Formula & System & Theory & ε_HOMO(R = 1 Å) [eV] & ε_HOMO(R = 1.1 Å) [eV] & ε_HOMO(R = 1.2 Å) [eV] & ε_HOMO(R = 1.3 Å) [eV] & ε_HOMO(R = 1.4 Å) [eV] & ε_HOMO(R = 1.5 Å) [eV] \\
\hline
two-atom system of uncharged N and Cd in free space & lowest of the calculated electronic states & scalar-relativistic r2SCAN & -5.79 & -5.91 & -5.94 & -5.85 & -5.67 & -5.45 \\